1. orthorhombic europium gadolinium beryllium oxide EuGd₂BeO₅ [#62]: DFT (r2SCAN) mass density 8.47 g/cc, energy relative to competing phases 105 meV/atom, atomisation energy per atom 6.45 eV/atom
2. hexagonal gold gallium oxide AuGaO₂(101̄0) [#194]: DFT (r2SCAN) (remark: on (10−10), with the saddle 0.17 eV below the gas) activation barrier E_a for dissociative adsorption of NH₃(g) calculated with the r2SCAN functional 0.00 eV
3. orthorhombic calcium gallium oxide CaGa₂O₄ [#33]: hybrid DFT (HSE06) calculated band gap E_g 4.86 eV
4. tysonite LaF₃ [#165]: DFT (r2SCAN) net magnetization 0.00 μB per atom